At the r2SCAN with HSE06 band edges level, Zn on Al's site in ZnAl10O16 (R3m) (site 3a at 0 0 0.62, in the growth that favours it most) (remark: further charges may be stable) shows an energy of formation for net charge +1 with the electron chemical potential at the VBM of 2.01 eV.
According to r2SCAN with HSE06 band edges, a substitutional Gd impurity at the Y site (Gd_Y) in trigonal Y2O2S (under the most favorable growth conditions for the defect) has an energy of formation for net charge 0 with the electron chemical potential at the VBM of 0.01 eV and an energy of formation for net charge -1 with the electron chemical potential at the VBM of 4.12 eV.
According to r2SCAN with HSE06 band edges, a substitutional Hf impurity at the La site (Hf_La) in perovskite LaRhO3 (under the most favorable growth conditions for the defect) (remark: further charges may be stable) has an energy of formation for net charge +1 with the electron chemical potential at the VBM of 0.06 eV.
At the r2SCAN with HSE06 band edges level, a substitutional Cl impurity at the O site (Cl_O) in zinc oxide ZnO (P63mc, #186) (2b position, (x, y, z) = (1/3, 2/3, 0.29), growth chemical potentials giving the defect its lowest E_form) (remark: further charges may be stable) shows an energy of formation for net charge 0 with the electron chemical potential at the VBM of 0.71 eV.
At the r2SCAN with HSE06 band edges level, a substitutional Tm impurity at the Mg site (Tm_Mg) in magnesium tantalum nitride Mg2TaN3 (C2/m, #12) (at (0, 0.34, 0), Wyckoff 4g, synthesis conditions most conducive to this defect) (remark: further charges may be stable) shows an energy of formation for net charge 0 with the electron chemical potential at the VBM of 0.57 eV.
According to r2SCAN with HSE06 band edges, Sb on Sn's site in BaSn2O3 (C2/c) (in the growth that favours it most) (remark: further charges may be stable) has an energy of formation for net charge +1 with the electron chemical potential at the VBM of -0.14 eV.
At the r2SCAN with HSE06 band edges level, a substitutional N impurity at the O site (N_O) in scandium gallium oxide Sc3GaO6 (R-3, #148) (Wyckoff position 18f (0.03, 0.21, 0.4), at the chemical potential limit most favorable to the defect) shows an energy of formation for net charge +2 with the electron chemical potential at the VBM of -0.31 eV.
According to r2SCAN with HSE06 band edges, a Mg interstitial (Mg_i) in magnesium beryllium selenide MgBeSe2 (I-42d, #122) (under the most favorable growth conditions for the defect) (remark: further charges may be stable) has an energy of formation for net charge +2 with the electron chemical potential at the VBM of -1.30 eV, an energy of formation for net charge +1 with the electron chemical potential at the VBM of 1.11 eV and an energy of formation for net charge 0 with the electron chemical potential at the VBM of 3.52 eV.
At the r2SCAN with HSE06 band edges level, a substitutional N impurity at the O site (N_O) in strontium hafnium oxide Sr2Hf3O8 (C2/m, #12) (Wyckoff position 4i (0.1, 0, 0.41), at the chemical potential limit that most favours the defect) shows an energy of formation for net charge +2 with the electron chemical potential at the VBM of -0.12 eV.
According to r2SCAN+rVV10 with HSE06 band edges, interstitial Te in Zn4TeSe3 (R3m) (in the growth that favours it most) (remark: further charges may be stable) has an energy of formation for net charge 0 with the electron chemical potential at the VBM of 2.72 eV and an energy of formation for net charge -2 with the electron chemical potential at the VBM of 5.99 eV.
According to r2SCAN with HSE06 band edges, a substitutional Cl impurity at the O site (Cl_O) in brownmillerite Sr2In2O5 (8c site (0.14, 0.08, 0.44), most favorable growth conditions for this defect) (remark: further charges may be stable) has an energy of formation for net charge +1 with the electron chemical potential at the VBM of -0.61 eV.
At the r2SCAN with HSE06 band edges level, Bi on the vanadium site (Bi_V) in tetragonal zircon BiVO4 (under the most favorable growth conditions for the defect) shows an energy of formation for net charge +1 with the electron chemical potential at the VBM of 2.21 eV, an energy of formation for net charge 0 with the electron chemical potential at the VBM of 2.76 eV, an energy of formation for net charge -1 with the electron chemical potential at the VBM of 4.68 eV and an energy of formation for net charge -2 with the electron chemical potential at the VBM of 6.43 eV.
According to r2SCAN with HSE06 band edges, a substitutional Ti impurity at the Nb site (Ti_Nb) in strontium niobium nitride Sr2NbN3 (C2/c, #15) (under the most favorable growth conditions for the defect) has an energy of formation for net charge 0 with the electron chemical potential at the VBM of 1.35 eV and an energy of formation for net charge -1 with the electron chemical potential at the VBM of 2.12 eV.
According to r2SCAN+rVV10 with HSE06 band edges, interstitial S in PdGeSeS2 (C2/m) (in the growth that favours it most) (remark: further charges may be stable) has an energy of formation for net charge -1 with the electron chemical potential at the VBM of 3.93 eV.
At the r2SCAN with HSE06 band edges level, an In interstitial (In_i) in indium nitride InN (F-43m, #216) (host decomposition products as atomic reservoirs) (remark: further charges may be stable) shows an energy of formation for net charge +3 with the electron chemical potential at the VBM of 1.10 eV.
At the r2SCAN with HSE06 band edges level, La on W's site in La6WO12 (R-3) (in the growth that favours it most) (remark: further charges may be stable) shows an energy of formation for net charge -2 with the electron chemical potential at the VBM of 5.69 eV and an energy of formation for net charge -3 with the electron chemical potential at the VBM of 6.78 eV.
At the r2SCAN with HSE06 band edges level, La on Ba's site in Ba2InNbO6 (Fm-3m) (in the growth that favours it most) (remark: further charges may be stable) shows an energy of formation for net charge +1 with the electron chemical potential at the VBM of -2.63 eV and an energy of formation for net charge 0 with the electron chemical potential at the VBM of 1.76 eV.
At the r2SCAN with HSE06 band edges level, La on Ba's site in Ba3P6O6N8 (P-3) (site 1a at 0 0 0, in equilibrium with the phases into which the crystal would decompose) (remark: further charges may be stable) shows an energy of formation for net charge +1 with the electron chemical potential at the VBM of -1.54 eV.
According to r2SCAN with HSE06 band edges, a substitutional La impurity at the Ba site (La_Ba) in 1:2 ordered perovskite Ba3MgNb2O9 (at (0, 0, 0) on Wyckoff site 1a, growth optimized to form this defect) (remark: further charges may be stable) has an energy of formation for net charge +1 with the electron chemical potential at the VBM of -3.53 eV.
At the r2SCAN with HSE06 band edges level, a substitutional O impurity at the N site (O_N) in magnesium zinc nitride Mg2ZnN2 (I4/mmm, #139) (host decomposition products as atomic reservoirs) (remark: further charges may be stable) shows an energy of formation for net charge +1 with the electron chemical potential at the VBM of -0.11 eV.
At the r2SCAN with HSE06 band edges level, a Se interstitial (Se_i) in yttrium silver selenide YAgSe2 (P212121, #19) (under the most favorable growth conditions for the defect) (remark: further charges may be stable) shows an energy of formation for net charge -2 with the electron chemical potential at the VBM of 3.35 eV.
At the r2SCAN+rVV10 with HSE06 band edges level, Mn on Ga's site in Ga4AlSb5 (R3m) (site 3a at 0 0 0.2, in the growth that favours it most) shows an energy of formation for net charge 0 with the electron chemical potential at the VBM of 1.12 eV and an energy of formation for net charge -1 with the electron chemical potential at the VBM of 1.14 eV.
At the r2SCAN+rVV10 with HSE06 band edges level, a substitutional S impurity at the N site (S_N) in CdCON2H4Cl2 (P-1, #2) (2i, frac. coords. 0.48 0.06 0.8, atomic μ fixed by the host's decomposition phases) shows an energy of formation for net charge +1 with the electron chemical potential at the VBM of 0.43 eV.
At the r2SCAN with HSE06 band edges level, an In interstitial (In_i) in rh-In2O3 (under the most favorable growth conditions for the defect) (remark: further charges may be stable) shows an energy of formation for net charge +1 with the electron chemical potential at the VBM of -0.09 eV.